LiNbO3-type LiReO3 (11-20), 7.6 Å thick by PBEsol -> work function Φ 4.47 eV
tetragonal Cs4CrTe4 (110) (I-42m), 21.2 Å thick by PBEsol -> max. atomic spin moment ms 2.198 μB
Y3Rh2Au3, (10-10)-oriented film, approximately 12 Å thick, indexed in the ordered unit cell, with Pd on the outermost Rh sites by HSE06 (remark: doubtful) -> average DOS within approximately ±0.2 eV of the Fermi level 0.485 states/eV per atom
hexagonal Mg4Rh2SnGe (11-20) (P-6m2), 6.6 Å thick by r2SCAN -> work function Φ 4.12 eV
Cd8SeTe7 (R3m), Cl substituting for Te (site 5 of 7), 14.3% Cl by optB86b-vdW (remark: doubtful) -> total magnetic moment per cell 0.074 μB, max. atomic spin moment ms 0.017 μB
tetragonal TiVGe (P4/nmm) by MACE-MPA-0 (machine-learned potential) -> G_Hill 75.43 GPa, VRH Young's modulus 195.5 GPa, second-order elastic constant C11 208.9 GPa, second-order elastic constant C12 161.4 GPa, second-order elastic constant C13 91.81 GPa, second-order elastic constant C33 332.4 GPa
orthorhombic Ni2MoGe3 (Pmc2_1), aluminum atom occupying a germanium lattice site (next to 4 Mo and 2 Ni), 1-in-12 replacement by PBEsol -> average DOS within approximately ±0.4 eV of the Fermi level 0.336 states/eV per atom
PdWP2 (P63/mmc), Bi substituting for P, 1 in 16 by r2SCAN+SOC -> average DOS within approximately ±0.4 eV of the Fermi level 0.302 states/eV per atom
monoclinic AlB6N7 (C2) by HSE06 -> calculated width of the largest electronic gap close to EF 5.311 eV, calculated energy of the lowest unoccupied state relative to the highest occupied state 5.311 eV
TaW6Mo (P4/mmm) by AM05 -> average DOS within approximately ±0.4 eV of the Fermi level 0.422 states/eV per atom
Hf3Zr2C5 (I4/mmm), (110) surface, 6.9 Å film by r2SCAN+SOC -> work function Φ 3.76 eV
trigonal SrCu2Se2 (P-3m1), neutral strontium vacancy, 45-atom cell, chemical potentials of the pure elements by PBEsol -> defect formation energy 3.69 eV